Calculated properties

According to DFT (r2SCAN), rhombohedral CeRh4Zn3 (R-3m, #166) has a volume of 15.1 Å³ per atom.
At the r²SCAN+rVV10 level, hexagonal BaO4Sn3 (P-62c, #190) shows a volume of 19.0 Å³ per atom.